{"compound": "trigonal Fe8CuNi3", "space_group": "P-3m1", "method": "DFT (r2SCAN)", "net moment [μB/atom]": 2.07}
{"compound": "cubic RuO2", "space_group": "Pa-3", "method": "MACE-MPA-0 (machine-learned potential)", "bulk modulus [GPa]": 285, "experiment": "bulk modulus 399 GPa (cubic Pa-3)"}
{"compound": "HgSiO3", "space_group": "C2/m", "method": "PBE+D3(BJ)", "volume [Å³/atom]": 12.9}
{"compound": "GeSe", "system": "two-dimensional crystal", "method": "DFT-PBE", "ionization energy [eV]": 4.52}
{"compound": "hexagonal CdSnSe2", "space_group": "P-6m2", "system": "at 3 gigapascals", "method": "DFT (LDA)", "density of states within about 0.2 eV of the Fermi level [states/eV per atom]": 0.342}
{"compound": "SnF2", "space_group": "Fm-3m", "system": "on the lattice of PbF2", "method": "DFT-PBEsol", "lowest optical phonon at the zone centre (negative if imaginary) [cm⁻¹]": -66.10, "mean electronic relative permittivity": 3.807, "long-wavelength refractive index (mean over directions)": 1.951, "birefringence (extraordinary less ordinary index)": 0.000}
{"compound": "orthorhombic SrHfRu2Ge2", "space_group": "Pmn21", "system": "under uniaxial strain of +2% in the [010] direction, other dimensions fixed", "method": "AM05", "density of states within about 0.4 eV of the Fermi level [states/eV per atom]": 0.611}
{"compound": "FeCrO4", "system": "two-dimensional crystal, uniaxial ΔL/L0 = -3% along the in-plane direction orthogonal to a shortest lattice vector", "method": "PBE+U", "net moment [μB/atom]": 1.00}
{"compound": "monoclinic ordered W0.75Mo0.25Se1.5Te0.5", "space_group": "Pm", "system": "-0.8% (001) biaxial strain", "method": "HSE06@PBE", "computed smallest direct gap [eV]": 1.354}
{"compound": "monoclinic ScInGe2Al2O8", "space_group": "Pm", "system": "at 3 gigapascals", "method": "DFT-PBE", "remark": "doubtful", "mean electron mass [m_e]": 0.94}
{"compound": "RuCoPtAg", "space_group": "Pmmm", "method": "MACE-MPA-0 (machine-learned potential)", "volume [Å³/atom]": 14.5}
{"compound": "cubic TiGa3", "space_group": "Pm-3m", "system": "at the lattice parameters of ScGa3", "method": "DFT-PBEsol", "remark": "without LO-TO splitting", "top optical phonon [cm-1]": 207}
{"compound": "monoclinic CdMnTe2", "space_group": "Cm", "system": "under uniaxial strain of +3% in the [100] direction, other dimensions fixed", "method": "PBE+U", "net moment [μB/atom]": 0.00}
{"compound": "BiSb3Se3Te3", "system": "two-dimensional crystal, biaxial strain ε∥ = -1.2%", "method": "HSE06@PBE", "remark": "doubtful", "electron affinity [eV]": 3.85}
{"compound": "monoclinic ordered Na0.5Li0.5MnO2", "space_group": "P2/m", "method": "DFT-PBE", "largest spin moment on one atom [μB]": 3.609}
{"compound": "hexagonal InB5N6", "space_group": "P-62m", "method": "PET-OMAD-S+D3(BJ) (machine-learned potential)", "lowest optical phonon at the zone centre (negative if imaginary) [cm⁻¹]": -177.7}